First-principles data

formula; system; theory; remark; lowest segregation energy relative to an interstitial site in bulk Al3Sc (negative = favored) [eV]
interstitial O at the Σ5 (310)[001] symmetric tilt grain boundary in L12 Al3Sc; 1.06 nm² per solute atom; PBEsol; not checked against measurements; -0.84
interstitial O at the coincidence interface of Al3Sc(111) with Ta-terminated WC-type TaN(0001); solute coverage 1 atom per 0.87 nm², 1:4 coincidence cell, 0° rotation, TaN strained -1.6% and -1.6%; RPBE; "not checked against measurements; an idealized interface, with no sites tried inside the TaN"; -0.10
nitrogen interstitial at the coincident-site interface joining Al3Sc(111) to the O-terminated α-quartz-type SiO2(0001) face; solute coverage 1 atom per 0.87 nm², 3:4 coincidence cell, 30° rotation, SiO2 strained 1.7% and 1.7%; PBEsol; "not checked against measurements; an idealized interface, with no sites tried inside the SiO2; the partner has distorted; a lower structure may exist"; -1.57